Simulation summary

Ga4Se3Te3 in Cm, (010) surface, 8.1 Å film | PET-OMAD-S (machine-learned potential) | surface energy 0.32 J/m^2
Y4ZnAl3 in P4/mmm, no. 123, (110) facet, d_slab = 12.4 Å | r2SCAN+SOC | surface energy 1.16 J/m^2
SrCaAuAl in Amm2, no. 38, (010) facet, d_slab = 8.7 Å | DFT-PBEsol | surface energy 0.68 J/m^2
Zr8Cu in I4/mmm, (100) surface, 14.2 Å film | DFT-PBEsol | surface energy 1.89 J/m^2